At the DFT-r2SCAN level, B trapped at a vacancy of N in V2N (P-31m) (the lowest of the inequivalent N sites, B next to 6 V) (remark: not checked against measurements; the lowest interstitial has a host atom off its site, which may take a high barrier to reach; in the undisturbed crystal it would dissolve less, bind to vacancies more strongly and perhaps move faster) shows an interstitial B–vacancy binding energy without zero-point correction (positive = attractive) of 2.09 eV and a ZPE-corrected binding energy of interstitial boron to the vacancy (positive for attraction) of 2.09 eV.

At the r2SCAN+rVV10 on rescaled r2SCAN geometries level, B bound to the Mo vacancy in tetragonal MoSi2 (molybdenum disilicide) (I4/mmm) (B adjacent to 4 Si and 3 Mo) (remark: not checked against measurements) shows an interstitial B–vacancy binding energy without zero-point correction (positive = attractive) of 0.65 eV and an E_b(B–vacancy) for interstitial B (positive = bound, incl. r²SCAN ZPE) of 0.65 eV.